| formula | symmetry | case | theory | remark | result |
|---|---|---|---|---|---|
| Cu4Ge4Ta5 | I4/m, tetragonal | - | PBEsol | - | density of states within about 0.4 eV of the Fermi level 0.295 states/eV per atom; shear modulus (Hill average) 92.44 GPa; Young's modulus (Hill average) 239.9 GPa; elastic constant C11 293.2 GPa; elastic constant C12 158.9 GPa; elastic constant C13 145.9 GPa |
| MnSiSr | - | (100)-oriented film, ca. 10 Å thick, in the ordered crystal's own setting, outermost Sr sites occupied by La | PBEsol+DMFT | - | largest lasting moment of a d shell in the paramagnet 1.696 μB; largest instantaneous moment of a d shell 2.498 μB; mass enhancement of the quasiparticles 2.737 |
| Au2CuIn2Sn | P-4m2 | Pt substituting for Cu, 1 in 4 | r2SCAN | - | lattice constant a 4.555 Å; lattice constant c 6.382 Å; mean distance from the doped site to its 4 nearest neighbours 2.824 Å; change in volume per atom 0.184 % |
| Zr2VSi2 | P4/mbm | (100) surface, 13.3 Å film | MACE-MPA-0 (machine-learned potential) | - | surface energy 2.4 J/m² |
| P4Sn3 | R-3m, rhombohedral | neutral Sn-site vacancy (6-fold site), cell size N_atoms = 28 | PBEsol | - | density of states within about 0.4 eV of the Fermi level 0.426 states/eV per atom |
| LaPt2Ni3 | P6/mmm | - | r²SCAN+rVV10 | - | density of states within about 0.4 eV of the Fermi level 0.778 states/eV per atom; spin polarisation near the Fermi level -44.69 %; largest spin moment on one atom 0.627 μB |
| AuSnBi | F-43m | (110) surface, 12.1 Å film | PBEsol | - | work function 4.2 eV |
| NiYZn4 | P-6m2, hexagonal | - | PBEsol | - | bulk modulus 107 GPa |
| (010)-oriented Be2HgSe4Zn surface | Cm, monoclinic | 5.8 Å thick film | HSE06 | - | electron affinity 3.6 eV |
| AgPdPt2Sc4 | R-3m, rhombohedral | Sc-site Hf (8-fold site), substituted fraction x = 1/16 | PET-OMAD-S (machine-learned potential) | - | substitution energy 0.5 eV |
| Al3Ni2U | Cmmm, orthorhombic | U-site Zr, substituted fraction x = 1/6 | LDA | - | density of states within about 0.4 eV of the Fermi level 1.109 states/eV per atom; spin polarisation near the Fermi level 9.12 %; net spin moment of the cell 1.622 μB; largest spin moment on one atom 1.497 μB |
| GaSn2Sb | I-42d | (110) surface, 11.2 Å film | PBEsol | - | work function 4.2 eV |
| (11-20)-oriented AlMg2Pt surface | P63/mmc, hexagonal | 10.9 Å thick film | PBEsol | - | work function 4.3 eV |
| Nb2Ta8Zr | - | (001)-oriented film, ca. 7 Å thick, in the ordered crystal's own setting, outermost Ta sites occupied by W | r2SCAN | - | density of states within about 0.2 eV of the Fermi level 0.952 states/eV per atom |
| rutile O2Ru | - | O-site H, substituted fraction x = 1/16 | HSE06 | doubtful: it includes the strain energy of another functional's geometry | substitution energy 2.3 eV |
| (100)-oriented FLaPRh surface | P4/nmm, tetragonal | 5.8 Å thick film | r2SCAN | - | work function 3.5 eV |